Calculated properties

PET-OMat-S (machine-learned potential) gives Hf10In6N (P-31m) an elastic constant C44 of 39.38 GPa, a Poisson's ratio (Hill average) of 0.334, a longitudinal speed of sound in a polycrystal of 3.601 km/s, a transverse speed of sound in a polycrystal of 1.799 km/s and an elastic Debye temperature of 218.3 K.
PET-OMat-S (machine-learned potential) predicts that YFeGa5 (P4/mmm) has an elastic constant C44 of 54.97 GPa, a Poisson's ratio (Hill average) of 0.236, a longitudinal speed of sound in a polycrystal of 4.827 km/s, a transverse speed of sound in a polycrystal of 2.837 km/s and an elastic Debye temperature of 360.2 K.
GGA-PBEsol predicts that ordered Ba0.25Ca0.75MgSbH (I4mm) has an elastic constant C44 of 29.23 GPa, a Poisson's ratio (Hill average) of 0.228, a longitudinal speed of sound in a polycrystal of 4.297 km/s, a transverse speed of sound in a polycrystal of 2.551 km/s and an elastic Debye temperature of 302.8 K.
PET-OMat-S (machine-learned potential) gives Fe6CoGe (P4/mmm) an elastic constant C44 of 113.2 GPa, a Poisson's ratio (Hill average) of 0.299, a longitudinal speed of sound in a polycrystal of 5.286 km/s, a transverse speed of sound in a polycrystal of 2.830 km/s and an elastic Debye temperature of 414.6 K.
SevenNet-0+D3(BJ) (machine-learned potential) gives ZrTiPt2Si2 (R3m) an elastic constant C44 of 21.43 GPa, a Poisson's ratio (Hill average) of 0.440, a longitudinal speed of sound in a polycrystal of 4.643 km/s, a transverse speed of sound in a polycrystal of 1.523 km/s and an elastic Debye temperature of 198.1 K.
PET-OMAD-S (machine-learned potential) predicts that Ti2MoGe2 (P4/mbm) has an elastic constant C44 of 108.7 GPa, a Poisson's ratio (Hill average) of 0.246, a longitudinal speed of sound in a polycrystal of 6.318 km/s, a transverse speed of sound in a polycrystal of 3.668 km/s and an elastic Debye temperature of 489.3 K.
MACE-MPA-0 (machine-learned potential) predicts that Zr3PtPdNiGa3 (P-62m) has an elastic constant C44 of 68.51 GPa, a Poisson's ratio (Hill average) of 0.345, a longitudinal speed of sound in a polycrystal of 4.679 km/s, a transverse speed of sound in a polycrystal of 2.276 km/s and an elastic Debye temperature of 295.0 K.
PET-OMat-S (machine-learned potential) gives TaW6Al (R-3m) an elastic constant C44 of 75.69 GPa, a Poisson's ratio (Hill average) of 0.341, a longitudinal speed of sound in a polycrystal of 4.724 km/s, a transverse speed of sound in a polycrystal of 2.321 km/s and an elastic Debye temperature of 306.5 K.
GGA-PBEsol gives CoPTe (P213) an elastic constant C44 of 82.60 GPa, a Poisson's ratio (Hill average) of 0.210, a longitudinal speed of sound in a polycrystal of 6.065 km/s, a transverse speed of sound in a polycrystal of 3.675 km/s and an elastic Debye temperature of 480.1 K.
HSE predicts that Sb2InSn (P4/mmm) has an elastic constant C44 of 13.97 GPa, a Poisson's ratio (Hill average) of 0.325, a longitudinal speed of sound in a polycrystal of 3.528 km/s, a transverse speed of sound in a polycrystal of 1.796 km/s and an elastic Debye temperature of 196.5 K.
SevenNet-l3i5 (machine-learned potential) gives MgIr2Sn2 (P-3m1) an elastic constant C44 of 30.21 GPa, a Poisson's ratio (Hill average) of 0.370, a longitudinal speed of sound in a polycrystal of 3.889 km/s, a transverse speed of sound in a polycrystal of 1.766 km/s and an elastic Debye temperature of 220.2 K.
PET-OMat-S (machine-learned potential) predicts that Mn2HgGa (P4/mmm) has an elastic constant C44 of 54.33 GPa, a Poisson's ratio (Hill average) of 0.265, a longitudinal speed of sound in a polycrystal of 3.596 km/s, a transverse speed of sound in a polycrystal of 2.033 km/s and an elastic Debye temperature of 269.3 K.
rVV10 predicts that SiP4Se7 (P-3m1) has an elastic constant C44 of 24.22 GPa and a Poisson's ratio (Hill average) of 0.256.
PET-OMat-S (machine-learned potential) gives Co4CuAl5 (P4/mmm) an elastic constant C44 of 127.0 GPa, a Poisson's ratio (Hill average) of 0.260, a longitudinal speed of sound in a polycrystal of 6.802 km/s, a transverse speed of sound in a polycrystal of 3.873 km/s and an elastic Debye temperature of 560.8 K.
PET-OMAD-S (machine-learned potential) gives PdRu6 (R-3m) an elastic constant C44 of 134.1 GPa, a Poisson's ratio (Hill average) of 0.269, a longitudinal speed of sound in a polycrystal of 6.411 km/s, a transverse speed of sound in a polycrystal of 3.603 km/s and an elastic Debye temperature of 500.9 K.
rev-vdW-DF2 gives ZnAl2GeO6 (P-3m1) an elastic constant C44 of 29.81 GPa and a Poisson's ratio (Hill average) of 0.253.
SevenNet-0+D3(BJ) (machine-learned potential) gives ordered InAs0.2Sb0.8 (I-4) an elastic constant C44 of 13.57 GPa, a Poisson's ratio (Hill average) of 0.377, a Vickers hardness (empirical estimate) of 1.731 GPa, a longitudinal speed of sound in a polycrystal of 3.218 km/s, a transverse speed of sound in a polycrystal of 1.429 km/s and an elastic Debye temperature of 148.8 K.
MACE-MPA-0 (machine-learned potential) gives TiPdS2 (P-6m2) an elastic constant C44 of 12.26 GPa, a Poisson's ratio (Hill average) of 0.350, a longitudinal speed of sound in a polycrystal of 4.852 km/s, a transverse speed of sound in a polycrystal of 2.333 km/s and an elastic Debye temperature of 296.0 K.
SevenNet-0 (machine-learned potential) predicts that ScPtAu2 (P4/mmm) (with the lattice vectors of ScPtPd2) has an elastic constant C44 of 46.58 GPa, a Poisson's ratio (Hill average) of 0.417, a longitudinal speed of sound in a polycrystal of 4.080 km/s, a transverse speed of sound in a polycrystal of 1.541 km/s and an elastic Debye temperature of 206.0 K.
SevenNet-l3i5 (machine-learned potential) predicts that Ba9Te2SeC9 (P-62m) has an elastic constant C44 of 12.85 GPa, a Poisson's ratio (Hill average) of 0.342, a longitudinal speed of sound in a polycrystal of 3.171 km/s, a transverse speed of sound in a polycrystal of 1.553 km/s and an elastic Debye temperature of 169.1 K.
GGA-PBEsol gives TiOF2 (titanium oxydifluoride) (Cmmm) (with the lattice vectors of NbOF2) an elastic constant C44 of 46.55 GPa.
GGA-PBEsol predicts that Pb2Cd3SnTe6 (P3m1) has an elastic constant C44 of 30.64 GPa, a Poisson's ratio (Hill average) of 0.305, a longitudinal speed of sound in a polycrystal of 3.254 km/s, a transverse speed of sound in a polycrystal of 1.724 km/s and an elastic Debye temperature of 185.2 K.
PET-OMat-S (machine-learned potential) predicts that Nb4CrMoB4 (P4/m) has an elastic constant C44 of 195.6 GPa, a Poisson's ratio (Hill average) of 0.218, a longitudinal speed of sound in a polycrystal of 7.892 km/s, a transverse speed of sound in a polycrystal of 4.740 km/s and an elastic Debye temperature of 682.1 K.
MACE-MPA-0 (machine-learned potential) gives Ba4As2O (I4mm) an elastic constant C44 of 13.71 GPa, a Poisson's ratio (Hill average) of 0.280, a longitudinal speed of sound in a polycrystal of 3.399 km/s, a transverse speed of sound in a polycrystal of 1.878 km/s and an elastic Debye temperature of 192.2 K.
r²SCAN gives LuInO3 (R3c) an elastic constant C44 of 68.29 GPa, a Poisson's ratio (Hill average) of 0.324, a longitudinal speed of sound in a polycrystal of 5.494 km/s, a transverse speed of sound in a polycrystal of 2.805 km/s and an elastic Debye temperature of 395.8 K.
optB88-vdW predicts that LaPo (lanthanum polonide) (Fm-3m) has an elastic constant C44 of 5.53 GPa and a Poisson's ratio (Hill average) of 0.340.
PET-OMat-S (machine-learned potential) gives MgSc2Ni (P4/mmm) an elastic constant C44 of 45.25 GPa, a Poisson's ratio (Hill average) of 0.281, a longitudinal speed of sound in a polycrystal of 5.357 km/s, a transverse speed of sound in a polycrystal of 2.957 km/s and an elastic Debye temperature of 362.8 K.
GGA-PBEsol gives NiAlGe (F-43m) an elastic constant C44 of 66.56 GPa, a Poisson's ratio (Hill average) of 0.309, a longitudinal speed of sound in a polycrystal of 5.900 km/s, a transverse speed of sound in a polycrystal of 3.102 km/s and an elastic Debye temperature of 423.4 K.
BEEF-vdW gives Ag3TlHfS4 (P-43m) an elastic constant C44 of 2.26 GPa, a Poisson's ratio (Hill average) of 0.415, a longitudinal speed of sound in a polycrystal of 2.561 km/s, a transverse speed of sound in a polycrystal of 0.974 km/s and an elastic Debye temperature of 107.2 K.
Stillinger-Weber (force field) predicts that Cd5Hg2Se2Te5 (R3m) has an elastic constant C44 of 18.09 GPa, a Poisson's ratio (Hill average) of 0.307, a longitudinal speed of sound in a polycrystal of 3.324 km/s, a transverse speed of sound in a polycrystal of 1.754 km/s and an elastic Debye temperature of 183.7 K.
MACE-MPA-0 (machine-learned potential) predicts that Nb2MoNi (P4/mmm) has an elastic constant C44 of 40.73 GPa, a Poisson's ratio (Hill average) of 0.374, a longitudinal speed of sound in a polycrystal of 5.339 km/s, a transverse speed of sound in a polycrystal of 2.394 km/s and an elastic Debye temperature of 320.9 K.
PET-OMat-S (machine-learned potential) predicts that Ta5Rh4Co (P4/mmm) has an elastic constant C44 of 91.32 GPa, a Poisson's ratio (Hill average) of 0.364, a longitudinal speed of sound in a polycrystal of 4.606 km/s, a transverse speed of sound in a polycrystal of 2.129 km/s and an elastic Debye temperature of 285.9 K.